DFT results

According to HSE06 on r²SCAN+rVV10 geometries, Ba-Ta co-doped Pbcn ZrO2 (6.25 cat.% Ba, 12.5 cat.% Ta) (zero pressure, one Zr26Ta4Ba2O64 SQS) (remark: not checked against measurements) has an energy relative to the polar orthorhombic Pca2_1 phase of -35.2 meV per formula unit.
According to rev-vdW-DF2 on r²SCAN+rVV10 geometries, the reaction La-O + HCl → La-Cl + H-O of one molecule with one La-O bond in amorphous La2O3 (at one 2.78 Å bond picked for a low transition state and for a low product, with the attacked La bonded to 7 O, and the leaving O to 4 La at angles of 83°, 103° and 163° to the bond) (remark: the same calculation in r2SCAN+rVV10 missed its lab check on reaction energies; a learned potential made the glass; other bonds change too; the search is unsure in glasses with a metal; the molecule falls apart with no barrier; counted from a lower form of the glass) has a ΔE_rxn (vs. free molecule + empty glass, negative = favourable) of -2.59 eV.
According to r²SCAN + T-matrix and Boltzmann transport, interstitial Zn in β-Si3N4 (P63/m) (neutral, 1e20 defects/cm³, averaged over directions) (remark: this method missed its lab check; this method makes the pure crystal's conductivity far too high; rough, as an atom is too loosely held to be harmonic) has a 300 K lattice thermal conductivity with phonon MFPs boundary-limited to 20 nm of 20.1 W/(m K), a 300 K lattice thermal conductivity with phonon MFPs boundary-limited to 100 nm of 43.6 W/(m K) and a 300 K lattice thermal conductivity with phonon MFPs boundary-limited to 1000 nm of 79.4 W/(m K).
At the ωB97M-V/SMD//B3LYP-D4 level, the aqueous cleavage of the Si-O bond of SiF3-OSiH3 (a cluster model of SiO2) by OH⁻ (1 further explicit water, etchant at 1 mol/L, associative path) (remark: this method missed its lab check; with so few waters the barrier may be far off) shows a ΔG‡ component at 25 °C from the electronic energy in vacuum of 57.8 kJ mol⁻¹, a continuum solvation contribution to the Gibbs energy of activation at 25 °C of 33.1 kJ mol⁻¹, a zero-point vibrational energy (ZPVE) contribution to the Gibbs energy of activation at 25 °C of -5.7 kJ mol⁻¹, a thermal enthalpy term in the activation free energy at 25 °C of -1.2 kJ mol⁻¹ and a ΔG‡ − ΔH‡ at 25 °C (entropic term, −TΔS‡) of 2.2 kJ mol⁻¹.
At the HSE06-D3(BJ)//r²SCAN+rVV10 level, the reaction O-H* + Si2Cl6 → O-Si(SiCl3)Cl2* + HCl (first ligand exchange; SiCl3 = trichlorosilyl) on a-InGaZnO4 with 6.9 OH/nm² (1.16 nm² surface cell) (remark: r2SCAN+rVV10 missed its lab check on barriers; a barrierless path may exist; a higher saddle may lie on the way; a lower path may exist; a more strongly bound state lies off this path; one patch of a glass that a learned potential made) shows a ΔE‡ (from the adsorbed state) of 0.79 eV and an overall activation energy, largest rise from any state to a later one, with desorption included of 0.79 eV.
According to rev-vdW-DF2, an ordered monolayer of the aminosilane C15H33NSi (O-H* + R-SiMe2(NMe2) → O-SiMe2R* + HNMe2, R = undec-10-enyl) on 4H-SiC(0001), with one OH on each top Si atom (areal density 2.44 nm⁻², 1-molecule supercell) (remark: this kind of calculation missed its lab check; on the hexagonally stacked one of this polytype's two terraces; such changes were mostly too negative; the uncoated slab has two close forms, which differ in work function) has a work function shift ΔΦ on coating (vacuum-level step, excluding band bending) of -0.01 eV.
According to PBEsol on HSE06 geometries, Al on Y's site in cubic Y2O3 (Ia-3) (charge -1, spin 1/2, on the Y site with 6 O at a mean 2.28 Å, about C1 symmetry, nucleus: O with 4 Y at 2.21 to 2.37 Å, 2.37 Å from the atom with the most spin) has an isotropic ¹⁷O HFCC of -14.8 MHz, an anisotropic ¹⁷O hyperfine coupling constant b (A∥ = a + 2b) of -2.19 MHz, a nuclear quadrupole coupling constant of ¹⁷O of -0.79 MHz and a ∫(ρ↑ − ρ↓) dV over the atom's Voronoi cell of 0.049 electrons.
According to RPBE//rev-vdW-DF2, Ni(CH2CHCH2)Cp adsorbed on Ni/Si-terminated NiSi(111) precovered with 5.2 Cl per nm² (surface cell area 1.16 nm²) (remark: the same calculation in rev-vdW-DF2 missed its lab check on clean surfaces; the search may have missed a lower arrangement of the layer) has an E_form referenced to the isolated gas-phase Ni(allyl)Cp molecule of 0.28 eV.
According to transition-state theory with Eckart tunneling on r²SCAN-D4//ωB97X-D3(BJ), the gas-phase ligand exchange GeH4 + Al(N(CH3)2)3 → GeH3N(CH3)2 + AlH(N(CH3)2)2 (remark: not checked against measurements) has a log₁₀ of the second-order rate constant (cm³ molecule⁻¹ s⁻¹) in the infinite-pressure limit at 100 °C of -20.6, a log₁₀ of the second-order rate constant (cm³ molecule⁻¹ s⁻¹) in the infinite-pressure limit at 200 °C of -19.2, a log₁₀ of the second-order rate constant (cm³ molecule⁻¹ s⁻¹) in the infinite-pressure limit at 300 °C of -18.2 and a log₁₀ of the second-order rate constant (cm³ molecule⁻¹ s⁻¹) in the infinite-pressure limit at 400 °C of -17.5.
At the r2SCAN level, interstitial C next to interstitial C in C (Fd-3m) (charge -1, C1 symmetry, local vibrational mode: the 8th highest of 9 found about its light atoms, mostly of atoms other than the defect's C and C) shows a fractional contribution to the mode kinetic energy from one C neighbor 1.40 Å from the defect's C of 0.19, a fractional contribution to the mode kinetic energy from one C neighbor 1.36 Å from the defect's C of 0.13, a squared mass-weighted eigenvector weight on the defect's C having the longer C-C nearest-neighbor distance of 0.07, a fractional contribution to the mode kinetic energy from one C neighbor 1.28 Å from the defect's C of 0.05, a fractional contribution to the mode kinetic energy from one C neighbor 1.42 Å from the defect's C of 0.05 and a fractional contribution to the mode kinetic energy from one C neighbor 1.43 Å from the defect's C of 0.05.
According to r²SCAN+rVV10, antipolar orthorhombic (Pbca) ZrO2 with La on 12.5% of the cation sites and compensating vacancies on 3.12% of the O sites (clamped to the polar phase's (111) plane at -2% biaxial strain, in its own lowest orientation, one quasi-random Zr28La4O62 cell) has a mean Bader net atomic charge on lanthanum of 2.15 e, a mean Bader net atomic charge on zirconium of 2.67 e and a mean Bader net atomic charge on oxygen of -1.35 e.
According to HSE06 ΔSCF, an O atom (bonded to 1 Ga at 1.84 Å and 2 Hf at 2.07 to 2.25 Å; 2.6 Å from the defect's centre; 0.7 Å into the amorphous HfO2 from the interface) at an O vacancy (charge +2; 0.5 Å into the amorphous In3GaZn2O8 from the interface) in a stack of a-HfO2/a-In3GaZn2O8 stack (remark: atoms' shifts narrowly missed their lab check; one small model of the interface; includes a wider rearrangement of the stack) has a defect-induced shift in the O 1s binding energy of the same atom of 0.65 eV.